Computed values

## PbGa2O4 (space group Ama2)
DFT-HSE06 results
calculated band gap E$_{g}$: 4.8 eV

## YZr$_{5}$N$_{6}$ (space group C2/m)
DFT-r2SCAN results
ΔE$_{f}$: -1.9 eV per atom

## Mg2TeSe (space group R3m)
G0W0 with spin-orbit coupling results
calculated band gap E$_{g}$: 3.3 eV

## Sc6ZnTe2 (space group Pnma), (101) surface
r²SCAN+rVV10 results
surface energy per unit area: 1.1 J m⁻²

## MgMo2O7 (space group P21/c), interstitial C
the study of a defect (r²SCAN, against HSE06's band edges) results
defect formation energy E$_{f}$ (E$_{F}$ at midgap, most favorable chemical potentials): 3.87 eV
energy to form the interstitial from its elemental reservoir at a mid-gap Fermi level: 1.93 eV

## Ca$_{3}$Si$_{2}$P$_{4}$ (space group P2$_{1}$/c)
DFT-r2SCAN results
bulk modulus: 62 GPa

## La$_{5}$Ge$_{3}$N (space group Pnma)
r²SCAN+rVV10 results
ΔE$_{f}$: -1.1 eV per atom

## SrPt$_{3}$Ge (space group P4/nmm)
DFT-r2SCAN results
crystal density: 12.82 g/cc
signed distance to the hull of all other phases (positive above): 42 meV atom⁻¹
E$_{coh}$: 5.33 eV per atom
N(E$_{F}$): 0.27 per eV per atom

## Fe$_{4}$Rh$_{3}$ (space group R-3m)
DFT-r2SCAN results
total magnetic moment per atom: 2.2 μB per atom

## Fe$_{3}$Co$_{4}$Si (space group R-3m)
DFT-r2SCAN results
ΔE$_{f}$: -0.3 eV per atom

## Y$_{3}$SiN$_{2}$(10-11) surface (space group P6$_{3}$/mmc)
DFT-PBEsol results
surface energy per unit area: 1.4 J m⁻²

## Sr$_{5}$Ga$_{6}$O$_{14}$ (space group Cmc2$_{1}$)
DFT-r2SCAN results
single-particle level of the hole polaron measured from the VBM: 2.23 eV
STH binding energy: 0.98 eV
O-centered hole polaron level depth: 2.23 eV